Calculated properties

crystal	theory	remark	result
lone tungsten atom on a free-standing one-layer 1H-TaS<sub>2</sub> membrane with one vacant S column (two S atoms missing)	RPBE on rev-vdW-DF2 geometries	the same calculation in r2SCAN+rVV10 missed its lab check	binding energy (at its deepest site, against the free atom, positive if bound) 5.85 eV; energy relative to the free atom (at the transition state for passing through) -3.34 eV; energy relative to an adatom on the pristine sheet (at its deepest site) -0.81 eV; energy relative to an adatom on the pristine sheet (at the transition state for passing through) 1.71 eV
CuBr⁺ formation from gas-phase CuClBr (e⁻ + CuClBr → CuBr⁺ + Cl + 2e⁻)	CCSD(T)//ωB97X-D3(BJ)	not checked against measurements	thermochemical threshold energy at 0 K 12.03 eV